According to r²SCAN, La2AuSn3 (space group No. 69) has a formation energy of -0.78 eV/atom.